Within DFT-PBE, GeSiN$_{2}$O in No. 9 is found to have a lattice constant a of 9.211 Å, a b of 5.688 Å, a lattice parameter c of 5.030 Å, a density of 3.648 g/cm^3, a mean nearest-neighbor separation of 1.707 Å and a β (conventional cell) of 90.71 °.
Within MACE-MPA-0 (machine-learned potential), WZrO$_{5}$ in No. 1 is found to have a volume per atom of 15 Å³ per atom.
Within DFT-PBEsol, Pd$_{3}$PtGeSi$_{3}$ in No. 6 is found to have an average Pd-site bond length (10 nearest neighbors) of 2.670 Å.
Within CHGNet 0.3.0 (machine-learned potential), ordered Hf$_{0.25}$Zr$_{0.75}$Se$_{2}$ in No. 166 is found to have a volume per atom of 24 Å³ per atom.
Within DFT-PBE, MoSi$_{2}$C$_{3}$ in No. 186 (remark: doubtful: it includes the strain energy of another functional's geometry) is found to have a formation energy of 0.1 eV per atom.
TaTiCSi in No. 160 was studied in DFT-PBE, where its volume per atom equals 14 Å³ per atom.
In$_{3}$Y$_{2}$N$_{5}$ in No. 166 was studied in PET-OMat-S+D3(BJ) (machine-learned potential), where its Voigt–Reuss–Hill shear modulus equals 88.93 GPa, its Hill-averaged Young's modulus equals 226.2 GPa, its c$_{11}$ equals 314.9 GPa, its c$_{12}$ equals 108.1 GPa, its c$_{13}$ equals 91.50 GPa and its c$_{33}$ equals 280.3 GPa.
Within DFT-PBE, Au$_{3}$Pt in No. 221 (on the lattice of Ru3Pt) (remark: doubtful) is found to have a Poisson's ratio from the Hill-averaged bulk and shear moduli of 0.426, a longitudinal sound speed in the polycrystalline material of 5.004 km/s, a polycrystalline shear wave velocity of 1.796 km/s and a Debye characteristic temperature from elastic data of 251.2 K.
BiSb$_{3}$Te$_{6}$ in No. 166 was studied in r2SCAN+D4 (remark: doubtful: it includes the strain energy of another functional's geometry), where its configurational energy (Pm ordering taken as zero) equals 0.040 meV/atom.
Within DFT (r2SCAN), TiRu3Al2 in P-3m1 is found to have an electronic density of states near the Fermi level (within about 0.2 eV) of 0.567 states/eV per atom.
Within DFT-PBE, MgSiAs2 in R-3m (+2% biaxial strain in the (0001) plane) (remark: without LO-TO splitting) is found to have a highest Γ-point phonon frequency of 265 1/cm.
zinc-blende GaN in No. 216 was studied in DFT-PBEsol, where its effective mass of electrons equals 0.16 m0. Measurements on it find an electron mass of 0.15 m_e (zincblende, band edge).